First-principles data

Task: estimate the r2SCAN result for Na5LiC6 [Imm2].
Answer: average bond length from Na to its 7 closest atoms 2.685 angstrom